First-principles data

With GGA-PBE, we obtain for a two-dimensional (2D) nanosheet of Sn$_2$PtS$_4$Se$_2$ (-0.8% biaxial strain in its plane) an E$_{vac}$ − E$_{VBM}$ of 6.21 eV.

With GGA-PBEsol, we obtain for rock-salt LuS (space group Fm-3m) (-3% biaxial strain in the (110) plane, other dimensions held) an average nearest-neighbor distance of 2.574 angstrom, a shortest bond length from S to its first coordination sphere of 2.574 angstrom and a largest S–ligand distance in the first coordination shell of 2.614 angstrom.

With PET-OMat-S (machine-learned potential), we obtain for ScYGa$_2$N$_4$ (space group Pm, no. 6) a G$_{Hill}$ of 38.52 GPa, a Hill Young's modulus E$_H$ of 105.4 GPa, a Poisson's ratio (Voigt–Reuss–Hill average) of 0.369, a polycrystalline longitudinal elastic wave velocity v$_l$ of 6.146 km s⁻¹, a v$_t$ (polycrystal) of 2.803 km s⁻¹ and an elastic-constant Debye temperature T$_D$ of 390.8 K.

With LDA, we obtain for Pb$_2$ZnH$_6$ (space group I4/mmm, no. 139) a Fermi-level density of states of 0.146 states/eV per atom.

Calculations on TiCo2Hg (space group Fm-3m) with GGA-PBE yield a lowest optical-branch frequency at the BZ center (negative for an imaginary mode) of 183.5 cm^-1.

With r²SCAN, we obtain for MgGeN$_2$ (space group R3m, no. 160) a mean atomic volume of 11.9 Å3/atom.

With GGA-PBEsol, we obtain for FeNiB$_2$ (space group Pmc2$_1$, no. 26) an a-axis lattice constant of 3.039 angstrom, a b lattice parameter of 3.902 angstrom, a c-axis lattice parameter of 5.179 angstrom, a density of 7.363 g/cm³ and an average nearest-neighbor distance of 1.950 angstrom.

Calculations on a two-dimensional (2D) nanosheet of WMoTe$_4$ (+0.75% uniaxial strain in its plane, at right angles to a shortest lattice vector) with GLLB-SC yield a calculated bandgap energy of 1.62 eV.

With GGA-PBEsol, we obtain for Co$_2$PtNiSi$_4$ (space group Pm, no. 6) an a-axis lattice constant of 5.158 angstrom, a b lattice parameter of 3.333 angstrom, a c-axis lattice parameter of 5.766 angstrom, a density of 8.107 g/cm³, an average nearest-neighbor distance of 2.281 angstrom and an interaxial angle β in the conventional cell of 90.58 °.

Calculations on monoclinic ordered K0.5Li0.5HO (space group Pm) with GGA-PBE yield a calculated lowest direct bandgap of 3.215 eV.

Calculations on SrAl$_2$NbO$_6$ (space group R32, no. 155) with GGA-PBEsol yield a calculated bandgap energy of 0.00 eV.

With HSE06@PBE, we obtain for Nb$_2$O$_5$ (space group I4/mmm, no. 139) a calculated lowest direct bandgap of 2.898 eV. In the lab, Nb2O5 (orthorhombic, Pbam) shows a band gap of 3.5 eV.

With PET-OMat-S (machine-learned potential), we obtain for double perovskite Sr$_2$AlSbO$_6$ (+0.75% uniaxial strain along [110]) a mean atomic volume of 12.2 Å3/atom.

With MACE-MPA-0 (machine-learned potential), we obtain for Ba2PbTiO6 (space group Fm-3m) a mean atomic volume of 14.6 Å3/atom.

With GGA-PBE, we obtain for Li$_2$Mg$_3$As$_2$Se (space group P4/mmm, no. 123) an electronic density of states near the Fermi level (within about 0.2 eV) of 0.201 states/eV per atom.

Calculations on Ir$_2$AlSi$_2$ (space group P$\bar{3}$m1, no. 164) with MACE-MPA-0 (machine-learned potential) yield a C$_{44}$ of 78.25 GPa, a Poisson's ratio (Voigt–Reuss–Hill average) of 0.343, a polycrystalline longitudinal elastic wave velocity v$_l$ of 5.437 km s⁻¹, a v$_t$ (polycrystal) of 2.657 km s⁻¹ and an elastic-constant Debye temperature T$_D$ of 359.5 K.